Computed values

When Sc2HfCu3 in Cmmm is calculated with DFT (r2SCAN), the nearest neighbours (Hf–Cu) is 2.73 Å and the nearest neighbours (Sc–Cu) is 2.80 Å.
We ran DFT (r2SCAN) on Sr3PdAl3Si2 in P-62m and found that its nearest neighbours (Al–Si) is 2.82 Å, its nearest neighbours (Pd–Al) is 2.83 Å and its nearest neighbours (Sr–Pd) is 3.03 Å.
When PrPtAl in Pnma is calculated with DFT (r2SCAN), the nearest neighbours (Pt–Al) is 2.60 Å and the nearest neighbours (Pr–Pt) is 2.94 Å.
We ran DFT (r2SCAN) on ScZnSi in P63/mmc and found that its nearest neighbours (Zn–Si) is 2.38 Å and its nearest neighbours (Sc–Zn) is 2.91 Å.
When YIrPdGe2 in I-4m2 is calculated with DFT (r2SCAN), the nearest neighbours (Ge–Ge) is 2.46 Å, the nearest neighbours (Ir–Ge) is 2.48 Å, the nearest neighbours (Pd–Ge) is 2.48 Å and the nearest neighbours (Y–Ge) is 3.19 Å.
When La4SiSbTe2 in P2/m is calculated with r²SCAN+rVV10, the nearest neighbours (La–Si) is 3.08 Å, the nearest neighbours (La–Sb) is 3.19 Å and the nearest neighbours (La–Te) is 3.25 Å.
We ran r²SCAN+U on CoSi(BO3)2 in R-3 and found that its nearest neighbours (B–O) is 1.38 Å, its nearest neighbours (Si–O) is 1.79 Å and its nearest neighbours (Co–O) is 2.14 Å.
When TlCaMoCl6 in P-31c is calculated with r²SCAN+U+rVV10, the nearest neighbours (Mo–Cl) is 2.48 Å, the nearest neighbours (Ca–Cl) is 2.72 Å and the nearest neighbours (Tl–Cl) is 3.14 Å.
When SrYIn4O8 in R3m is calculated with DFT (r2SCAN), the nearest neighbours (In–O) is 2.18 Å, the nearest neighbours (Y–O) is 2.23 Å and the nearest neighbours (Sr–O) is 2.33 Å.
We ran DFT (r2SCAN) on Hf9Mo4Fe in P63/mmc and found that its nearest neighbours (Hf–Fe) is 2.54 Å, its nearest neighbours (Mo–Mo) is 2.68 Å and its nearest neighbours (Hf–Mo) is 2.90 Å.
When Cu2AlSe2S in Cc is calculated with DFT (r2SCAN), the nearest neighbours (Cu–S) is 2.24 Å, the nearest neighbours (Al–S) is 2.25 Å, the nearest neighbours (Cu–Se) is 2.37 Å and the nearest neighbours (Al–Se) is 2.38 Å.
When Fe2Al in I41/amd is calculated with DFT (r2SCAN), the nearest neighbours (Fe–Al) is 2.57 Å and the nearest neighbours (Fe–Fe) is 2.57 Å.